First-principles data

V2AgGa (P21/m) by PBEsol -> ΔE$_f$ -0.04 eV atom⁻¹
monoclinic Ru$_4$Co$_5$Ir$_3$ (C2, no. 5) by MACE-MPA-0 (machine-learned potential) -> ΔE$_f$ 0.08 eV atom⁻¹